{"formula": "PtTe2", "case": "sheet, biaxial in-plane strain ε = +4%", "xc": "DFT-PBEsol", "average in-plane stress (tensile positive) [N/m]": 3.117}
{"formula": "C", "case": "sheet, biaxial in-plane strain ε = -1.5%", "xc": "DFT-PBEsol", "average in-plane stress (tensile positive) [N/m]": -6.802}